Calculated properties

| crystal | space group | system | theory | remark | result |
|---|---|---|---|---|---|
| amorphous InGaZnO4 cooled from the melt at 3 K/ps | - | O atom (bonded to 1 In, 1 Ga and 1 Zn; 2.60 Å from the defect) at an O vacancy holding two H (charge +2; as one H on metal and a hydroxyl; the missing O was bonded to 3 Ga; nearest metals Ga at 1.6 Å, Ga at 2.1 Å, Ga at 2.7 Å, Ga at 2.9 Å and In at 3.4 Å) | LAK on r²SCAN geometries | such values missed their lab check; a learned potential made the glass; includes a lasting rearrangement of the glass | quadrupole coupling C_Q of ¹⁷O 5.80 MHz |
| bare monoclinic ZrO2(-111) | - | C atom (in C2H6N; bonded to 3 H and N; 1.3 Å above the adsorbate-free surface's top heavy atom) of the adsorbed product of the step SiMe3(NMe2) → SiMe3* + NMe2*, coverage 0.75 per nm² | r²SCAN ΔSCF on r²SCAN+rVV10 geometries | not checked against measurements; the product may have lower forms | core-level C 1s binding-energy shift (relative to C bonded to 3 H and N in gaseous SiMe3(NMe2)) -0.49 eV; initial-state part of the C 1s shift (relative to C bonded to 3 H and N in gaseous SiMe3(NMe2)) 1.06 eV; final-state (screening) part of the C 1s shift (relative to C bonded to 3 H and N in gaseous SiMe3(NMe2)) -1.55 eV |
| one Se atom on pristine 2D SiO2 (freestanding hexagonal bilayer) | - | - | r²SCAN+rVV10 | r2SCAN+rVV10 missed the one such barrier measured | energy relative to the free atom (at the transition state for passing through) 0.83 eV |
| α-cristobalite SiO2(101) with OSiMe3 and OH coverages of 2.4 and 2.4 nm⁻² | - | F atom (in C4F6; bonded to C; F-C 1.31 Å; one of 3 alike) of reacted hexafluorobutadiene (turned into C5H3F6 (with CH3 from the slab, on Si)), coverage 0.61 × 10¹⁴ cm⁻² | HSE06 ΔSCF on r²SCAN+rVV10 geometries | its lab check passed, but had no case like this; one of several forms of this termination; other products may be lower | core-level F 1s binding energy (from the vacuum level of the adsorbate-free surface, calibrated to one measured line) 693.10 eV |
| amorphous HfO2 film surface with an areal OH density of 6.7/nm² | - | reaction O-H* + MoCl5 → O-MoCl4* + HCl at a full inhibitor layer of 3-hexyne (bound by hexyne + H* → C6H11*; 2.5 per nm²), lateral cell area: 1.19 nm² | r²SCAN+rVV10 | an unconfirmed saddle; one patch of a glass that a learned potential made | Bader charge of the reacting O atom at the transition state -1.13 e; Bader charge of the reacting H atom at the transition state 0.45 e; Bader charge of the reacting Mo atom at the transition state 1.99 e; Bader charge of the reacting Cl atom at the transition state -0.45 e |
| gas-phase dissociative ionization e⁻ + ScCl2(OEt) → ScCl2⁺ + OEt + 2 e⁻ | - | - | ωB97M-V//ωB97X-D3(BJ) | not checked against measurements; a structure keeps a stray imaginary mode | thermochemical threshold energy at 0 K 12.13 eV |
| the gas-phase ion-pair formation e⁻ + Hf(OMe)4(CO) → Hf(OMe)3(CO)⁺ + OCH3⁻ + e⁻ | - | - | r²SCAN-D4//ωB97X-D3(BJ) | not checked against measurements | thermochemical threshold energy at 0 K 8.40 eV |
| monoclinic gallia | - | vacancy on the Ga sublattice, charge 0, spin 1/2, on the Ga site with 4 O at a mean 1.84 Å, about C1 symmetry, nucleus: O with 1 O at 1.31 Å and 1 Ga at 1.99 Å, 1.31 Å from the atom with the most spin | HSE06 | this charge is never the stable one | isotropic ¹⁷O hyperfine coupling a -38.2 MHz; axial ¹⁷O hyperfine coupling b (A∥ = a + 2b) -67.4 MHz; quadrupole coupling eQVzz/h of ¹⁷O -13.7 MHz; field-gradient asymmetry η 0.55; net spin on the atom (in its Voronoi cell) 0.375 electrons; net s spin on the atom (in its PAW sphere) 0.007 electrons |
| amorphous In-Ga-Zn oxide (In:Ga:Zn = 2:1:3) | - | O atom (bonded to 1 In, 1 Ga and 1 Zn; 2.55 Å from the defect) at an O vacancy (charge 0; the missing O was bonded to 1 In, 2 Ga and 1 Zn; nearest metals Ga at 1.5 Å, In at 1.9 Å, Zn at 2.0 Å, Ga at 2.4 Å and In at 3.2 Å) | LAK on r²SCAN geometries | such values missed their lab check; a learned potential made the glass; the sign means little, as η is near 1 | quadrupole coupling C_Q of ¹⁷O 4.16 MHz |
| clean molybdenum (110) surface | - | reaction [C8H17S]* + Mo(CO)6 → [C8H17S]Mo(CO)5* + CO at a full inhibitor layer of 1-octanethiol (bound by OctSH → C8H17S* + ½ H2; 5.9 per nm²), lateral cell area: 1.54 nm² | r²SCAN+rVV10 | not checked against measurements; a higher saddle may lie on the way; from a constrained structure, not a true saddle; the top may be a constrained point on the way into the layer | transition-state energy (relative to the separated reactants) 2.87 eV |
| In2O3 in the amorphous phase | - | O atom (bonded to 4 In at 2.15 to 2.32 Å), defect-free, melt-quenched sample 1 | r²SCAN | such values missed their lab check; a learned potential made the glass; the sign means little, as η is near 1 | quadrupole coupling C_Q of ¹⁷O -1.36 MHz; field-gradient asymmetry η 0.94 |
| diamond cubic elemental silicon | Fd-3m, cubic | lattice vacancy neighboring a substitutional Al impurity, charge -2, spin 1/2, about C2h symmetry, nucleus: Si with 3 Si at 2.35 to 2.41 Å and 1 Al at 2.70 Å, 3.62 Å from the atom with the most spin, mean of 2 alike | DD-PBE0 on HSE06 geometries | - | net spin on the atom (in its Voronoi cell) 0.000 electrons |
| reaction Ti(CH3CH(CH3)OH)(CH3CH(CH3)O)2(NH)* → Ti(CH3CH(CH3)O)2(NH)* + CH3CH(CH3)OH* on N/Ti-terminated TiN(100) | - | - | optB88-vdW//rev-vdW-DF2 | this method puts whole depositions too far uphill | reaction energy (each species adsorbed separately) 0.50 eV |
| amorphous multicomponent oxide with In, Ga and Zn cations in a mole ratio of 1:4:1 | - | In atom (with a share of the trapped electrons; neighbours O at 2.09, 2.14, 2.24, 2.31 and 2.59 Å; nearest metal In at 2.82 Å; 3.92 Å from the defect) at interstitial H (charge -1; as a hydroxyl; nearest metals Ga at 2.4 Å, Ga at 2.5 Å, In at 2.6 Å, Ga at 2.7 Å and In at 2.9 Å) | HSE06 on r²SCAN geometries | such values missed their lab check, which had only other elements; a learned potential made the glass; metals trap two of the electrons, and in HSE06 such forms are almost never as stable as charge +1; includes a lasting rearrangement of the glass; the sign means little, as η is near 1 | quadrupole coupling C_Q of ¹¹⁵In 182 MHz; field-gradient asymmetry η 0.91 |
| the gas-phase dissociative electron attachment e⁻ + IrH(PF3) → Ir(PF3)⁻ + H | - | - | ωB97M-V//ωB97X-D3(BJ) | not checked against measurements; a ground state's spin is unsure | thermochemical threshold energy at 0 K 1.71 eV |
| 4H-carborundum | - | Fe dopant on a Si site, 4H polytype, charge -1, spin 5/2, on the hexagonal site of Si, about C3v symmetry, nucleus: Fe with 4 C at 2.00 to 2.01 Å, part of the defect and with the most spin | HSE06 | transition-metal guests' couplings missed their lab check; the orbital term is left out, and may be large | principal ⁵⁷Fe hyperfine value (smallest in size) -10.6 MHz; principal ⁵⁷Fe hyperfine value (middle in size) -10.6 MHz; principal ⁵⁷Fe hyperfine value (largest in size) -10.6 MHz; core-polarization part of the isotropic ⁵⁷Fe hyperfine coupling -25.1 MHz |